Computed values

Ac1 Cu1 O6 Te1 (space group P312) by r2SCAN meta-GGA => theoretical HOMO-LUMO gap 1.110 eV
As2 W1 (space group C2/m), Sn on the W site, 8.33% Sn substitution by MS-PBEl => density of states within about 0.4 eV of the Fermi energy 0.416 states/eV per atom
Ga1 Mg2 Ti1 (space group P4/mmm), neutral Ga-on-Mg antisite, calculated in a cell of 32 atoms by HSE06 hybrid DFT => density of states within about 0.4 eV of the Fermi energy 0.404 states/eV per atom
Ca2 Pd4 Sb3 Zn1 (space group P-4m2), neutral Pd-site vacancy (site 1 of 3), relative to the pure elements, supercell of 30 atoms by r2SCAN meta-GGA => formation energy E_f 1.09 eV
β-AgGaO2 by SevenNet-0 (machine-learned potential) => enthalpy of formation -1.20 eV per atom
Al3 As1 P1 Sb1 (space group C222) by PET-MAD-S 1.6 (machine-learned potential) => modulus of rigidity (Hill average) 36.76 GPa, isotropic Young's modulus in the Voigt–Reuss–Hill (VRH) scheme 92.60 GPa, Poisson's ratio (Voigt–Reuss–Hill average) 0.259, empirically predicted hardness HV 5.551 GPa
Co1 Ge3 Ni4 Y2 (space group P-4m2), Al on the Ge site (5-fold site), substituted fraction x = 1/9 by PBEsol+DMFT => long-time d-shell moment in the paramagnet (maximum over sites) 1.340 μB, largest instantaneous d-shell moment m_inst 1.758 μB
C1 Ga2 Ti6 (space group P-62m), neutral C-on-Ga antisite, relative to the pure elements, supercell of 27 atoms by r2SCAN meta-GGA => formation energy E_f 1.39 eV